{"formula": "La₄Co₃IrGe₄", "sg": "I4̄2m, tetragonal", "xc": "DFT-PBEsol", "energy of mixing ΔE_mix (reference states: LaCoGe and LaIrGe, both in space group P4/nmm) [meV/atom]": 5.277, "Poisson's ratio (Hill)": 0.287, "speed of sound (longitudinal, polycrystalline) [km/s]": 3.708, "transverse acoustic velocity vT in polycrystalline form [km/s]": 2.028, "θD from the mean sound velocity [K]": 247.1}